r2SCAN predicts that the (3 3 2) surface plane of scandium carbide (Sc4C3) [I-43d] (remark: may be polar) has a surface energy of 2.10 J/m². r2SCAN+rVV10 gives the (0 1 0) surface plane of α-MoO3 a surface energy of 0.21 J/m². r2SCAN predicts that the (11-20) surface plane of manganese iron antimonide (MnFe2Sb3) [P6_3/mcm] has a surface energy of 0.60 J/m². r2SCAN+rVV10 predicts that the (221) surface of PH4Br [P4/nmm] has a surface energy of 0.33 J/m².